At the r2SCAN+rVV10 level, the band of the Hf-Cl stretch of Cl bonded to Hf (mixed with the motion of the slab's own bonds; the higher in wavenumber of 2 such; one mode per cell) at the reacting site after the step N-H* + HfCl4 → N-HfCl3* + HCl on Si(100)-(2×1):H,NH$_2$ (one of each per dimer, NH$_2$ at the same end of every dimer in a row) (1.2 nm² cell) (remark: not checked against measurements; this method's intensities are noisy on Si and Ge, and weak ones by twofold or more; the product may have lower forms; less sure, as it couples to atoms that were held) shows a surface-normal component of the infrared intensity per cell of 27 km/mol.